Computed values

| Formula | Space group | Case | expt. | Functional | Remark | Result |
|---|---|---|---|---|---|---|
| ordered Ga0.5Al0.5As | P3m1, #156 | - | - | HSE06@PBE | - | calculated lowest direct band-gap energy E_dir 1.496 eV |
| Mg6 O12 Se1 Te1 | R-3, #148 | - | - | HSE06@PBE | - | calculated band gap 4.49 eV |
| Ge2 Pb1 Si1 | P-4m2, #115 | B dopant on a Si site (B_{Si}), 1 in 8 | - | r2SCAN meta-GGA | - | average DOS within approximately ±0.4 eV of the Fermi level 0.145 states/eV per atom |
| orthorhombic NiGe | - | - | - | DFT (PBEsol) | - | formation energy per atom -0.37 eV/atom |
| (001) MnP-type PdGe surface | - | 9.5 Å film | - | DFT-LDA | doubtful: it includes the strain energy of another functional's geometry | surface energy γ 1.55 J/m^2 |
| zinc-blende CdS | F-43m | (110) surface, 12.4 Å film | CdS (phase not stated): ionisation energy 6.7 eV (single crystal, (110) face, 1x1 surface) | SCAN | - | ionization potential 6.28 eV |
| (001) ordered Sc0.5Al0.5N surface | I4_1/amd, #141 | 8.4 Å film | - | RPBE | doubtful: it includes the strain energy of another functional's geometry | surface energy γ 1.08 J/m^2 |
| Ge4 Nb1 Ti1 | F222, #22 | - | - | DFT (PBEsol) | - | average DOS within approximately ±0.2 eV of the Fermi level 0.345 states/eV per atom |
| (110) Ag1 Cu1 In4 surface | Cmme, #67 | 9.4 Å film | - | optB88-vdW | - | average DOS within approximately ±0.2 eV of the Fermi level 0.419 states/eV per atom |
| (100) ordered SnS0.5Se0.5 surface | Pmn2_1, #31 | 6.2 Å film | - | DFT (PBE) | - | surface energy γ 0.36 J/m^2 |
| Se1 Te1 Zr1 | P3m1, #156 | isolated sheet, 3 layers | - | PBE+SOC | doubtful | E_vac − EF 4.86 eV |
| Pd1 S1 Se1 | Pca2_1, #29 | - | - | rev-vdW-DF2 | doubtful | G_Hill 22.89 GPa; VRH Young's modulus 58.98 GPa; Hill-averaged Poisson ratio 0.288 |